Simulation summary

crystal & symmetry & case & functional & remark & result & observed \\
\hline
AgKN$_2$O$_4$ & Cm & - & HSE06@PBE & - & calculated energy band gap 3.90 eV & - \\
zinc blende aluminium antimonide & - & ε$_{biax}$ = -4.5% in the (001) plane & DFT-LDA & - & static k value 12.9 & unstrained AlSb (F-43m): static permittivity = 10.9 (at microwave frequency) \\
Ge$_4$P$_2$BrI & Cm & - & GGA-PBEsol & - & density 5.153 g/cc; average distance from each atom to its closest neighbor 2.631 angstrom; lattice parameter a 13.15 angstrom; b-axis length 3.883 angstrom; cell length c 7.251 angstrom; interaxial angle β in the conventional cell 103.1 degrees & - \\
hafnium zirconate & P2$_1$ & - & GGA-PBEsol & - & shortest Hf nearest-neighbour distance 2.033 angstrom; longest center-to-vertex distance in the Hf coordination polyhedron 2.227 angstrom & - \\
Ga$_2$In$_2$SSe$_3$ & P3m1 & - & r2SCAN+D4 & doubtful: it includes the strain energy of another functional's geometry & E$_{form}$ -0.65 eV per atom & - \\
MgEu$_4$Si$_2$N$_6$ & Fddd & - & PBE+U & - & E$_{form}$ -1.21 eV per atom & - \\
chromium molybdenum nitride (CrMoN$_2$) & P$\bar{3}$m1 & - & DFT-LDA & doubtful & density of states N(E) averaged over approximately E$_F$ ± 0.2 eV 0.683 states/eV per atom; Fermi-surface average of v$_F$ 4.309 10⁵ m/s & - \\
MoSSe & - & sheet & r²SCAN & doubtful & electron affinity (EA) 4.59 eV & - \\
SnTiHfSiO$_8$ & I$\bar{4}$m2 & pressurized to 8 GPa & GGA-PBEsol & - & volume 10.9 Å³ per atom & - \\
Al4AsSb3 & Cmmm & at 2 GPa & DFT-LDA & - & volume 19.8 Å³ per atom & - \\
V$_2$Ti$_5$C$_2$N$_5$ & R3m & ε$_{biax}$ = -1.5% in the (0001) plane & GGA-PBE & - & density of states N(E) averaged over approximately E$_F$ ± 0.4 eV 0.444 states/eV per atom; elastic strain energy 7.679 meV per atom; average in-plane stress (tensile positive) -8.775 GPa & - \\
titanium chromium selenide (TiCrSe$_2$) & P$\bar{3}$m1 & - & GGA-PBEsol & doubtful: it includes the strain energy of another functional's geometry & E$_{form}$ -0.69 eV per atom & - \\